DFT results

With PBEsol, we obtain for CsRbSb₂O₅ (P1) a computed electronic band gap of 3.13 eV. Calculations on LuV₂ (P6/mmm) with MS-PBEl yield a computed electronic band gap of 0.00 eV.